Simulation summary

Crystal  Case  Method  Remark  C_Q(⁷¹Ga) [MHz]  ηQ
amorphous In-Ga oxide (In:Ga = 1:5)  Ga atom (bonded to 4 O at 1.80 to 1.87 Å), defect-free, quenched sample 5  DFT (r2SCAN)  such values missed their lab check; a learned potential made the glass  -12.5  0.87